First-principles data

Formula & Case & Method & Remark & ¹⁷O quadrupolar coupling constant C_Q [MHz] \\
\hline
amorphous InGaZnO4 generated with a cooling rate of 270 K/ps & O atom (bonded to 2 In and 1 Ga; 3.16 Å from the defect) at interstitial H (charge -1; as H on metal; nearest metals Ga at 1.6 Å, Zn at 3.0 Å, In at 3.0 Å, Zn at 3.1 Å and Ga at 3.2 Å) & HSE06 on r2SCAN geometries & such values missed their lab check; a learned potential made the glass; usually not the lowest form at this charge; includes a lasting rearrangement of the glass & 6.28 \\